With ωB97M-V//r2SCAN+rVV10, we obtain for the reaction [C6H5N]H* + Hf(OtBu)4 → [C6H5N]Hf(OtBu)3* + tBuOH (Hf(OtBu)4 = tetrakis(tert-butoxo)hafnium) at a full inhibitor layer of aniline (bound by aniline + OH* → C6H6N* + H2O; 4.2 per nm²) on OH-terminated amorphous HfO2 (6.7 OH nm⁻²) (cell footprint 1.19 nm²) (remark: not checked against measurements; one patch of a glass that a learned potential made) a reaction energy to the fully separated products, referenced to the separated reactants of 1.88 eV.
With optB88-vdW//rev-vdW-DF2, we obtain for *AlH3F → *AlH2F + *H over Ru(0001) (remark: this method puts whole depositions too far uphill) an energy change of the surface reaction, each species adsorbed on its own of 0.03 eV.
With rev-vdW-DF2, we obtain for AlH* + * → Al* + H* on Ir(111), with * a surface site (remark: this method puts whole depositions too far uphill) an energy change of the surface reaction, each species adsorbed on its own of -0.03 eV.
Calculations on the reaction SiH2(g) → SiH2* (addition to dangling bonds; the Si atom bridges the two sites) at two neighbouring atoms of a step's edge (bare Si and bare Si) on otherwise H-passivated Si(001)-2×1 surface with non-rebonded SB steps (cell cross-section 4.73 nm² parallel to the surface) with RPBE//r2SCAN+rVV10 (remark: not checked against measurements; a structure isn't fully relaxed) yield an E(product) − E(separated reactants) of -3.29 eV.
Calculations on the reaction [C4H9S]* + MoCl5 → Cl* + [C4H9S]MoCl4 at a full inhibitor layer of butanethiol (bound by BuSH + OH* → C4H9S* + H2O; 3.1 per nm²) on amorphous Ta2O5 with 4.7 OH per nm² (1.27 nm² cell) with rev-vdW-DF2//r2SCAN+rVV10 (remark: not checked against measurements; in the adsorbed product the ligand only bridges to the surface; one patch of a glass that a learned potential made; other bonds change too; the slab has a lower form) yield a ΔE, separated reactants → adsorbed products of -1.10 eV.
With r2SCAN+rVV10//rev-vdW-DF2, we obtain for the reaction CH3* → CH2* + H* on Si-terminated TaSi2(10-12) (remark: not checked against measurements; the surface itself rearranges) an energy change of the surface reaction, each species adsorbed on its own of 0.18 eV.
With rev-vdW-DF2, we obtain for the step in which adsorbed N(CH3)2 and adsorbed NH3 react to give adsorbed HN(CH3)2 and adsorbed NH2 on Hf/N-terminated HfN(100) (remark: not checked against measurements; the program warned about an electronic state) an energy change of the surface reaction, each species adsorbed on its own of 0.01 eV.
With RPBE//rev-vdW-DF2, we obtain for the reaction Al(CH3CH(CH2)CH3)(EtCp)* → Al(CH3CH(CH2)CH3)* + (EtCp)* on Al-terminated RuAl(100) (remark: this method puts whole depositions too far uphill) an energy change of the surface reaction, each species adsorbed on its own of 0.03 eV.
Calculations on the ligand transfer F* + Hacac → acac* + HF, which hands acac to a top Al atom (originally bonded to 4 F and 2 O) on amorphous-state AlOF (simulation cell with a 1.39 nm² cross-section parallel to the surface) with RPBE//r2SCAN+rVV10 (remark: not checked against measurements; one site of one small amorphous model; other bonds change too; the product has a lower form; the starting site has a lower form) yield an energy of the separated products relative to the separated reactants of 1.44 eV.
Calculations on the elementary step Mo(OH)Cl4* + * → MoOCl4* + H* on Mo3Si(110) with Si termination with rev-vdW-DF2 (remark: this method puts whole depositions too far uphill) yield an energy change of the surface reaction, each species adsorbed on its own of 0.01 eV.
With HSE06-D3(BJ)//r2SCAN+rVV10, we obtain for the reaction C4H10O3P* + H2O → BuPO3H2 + OH* at a full inhibitor layer of butylphosphonic acid (bound by BuPO3H2 + OH* → PC4H10O3* + H2O; 5.6 per nm²) on Cu2O(100) with 5.6 bridging OH per nm² (a model of copper's native oxide) (1.43 nm² cell) (remark: r2SCAN+rVV10 missed its lab check on layers' densities and losses) a ΔE, separated reactants → adsorbed products of 0.99 eV, a reaction energy to the fully separated products, referenced to the separated reactants of 1.28 eV and a desorption energy E_des of the gas-phase product of 0.29 eV.
Calculations on the step in which adsorbed N(CH3)2 and adsorbed NH3 react to give adsorbed HN(CH3)2 and adsorbed NH2 on N/Ti-terminated TiN(100) with r2SCAN+rVV10//rev-vdW-DF2 (remark: not checked against measurements) yield an energy change of the surface reaction, each species adsorbed on its own of 0.10 eV.
Calculations on the formation of cyclo[CH(SiI)CHCHCHCH]* and I* from cyclo[CH(SiI2)CHCHCHCH]* on the Si termination of PtSi(011) (lattice constants b < a < c) with RPBE//rev-vdW-DF2 (remark: not checked against measurements) yield an energy change of the surface reaction, each species adsorbed on its own of -0.62 eV.
With rev-vdW-DF2, we obtain for the reaction (Cp)* → CHCHCHCHCH* on Si-terminated hexagonal MoSi2(10-11) (remark: not checked against measurements) an energy change of the surface reaction, each species adsorbed on its own of -0.56 eV.
With RPBE//rev-vdW-DF2, we obtain for the reaction CH3C(O)CC(CH3)O* → CH3CCC(CH3)O* + O* on Ru/Si-terminated CsCl-type RuSi(110) (remark: not checked against measurements) an energy change of the surface reaction, each species adsorbed on its own of 0.46 eV.
Calculations on *CCHC(C)O → *CCC(C)O + *H over Mo(110) with rev-vdW-DF2 (remark: not checked against measurements) yield an energy change of the surface reaction, each species adsorbed on its own of 0.06 eV.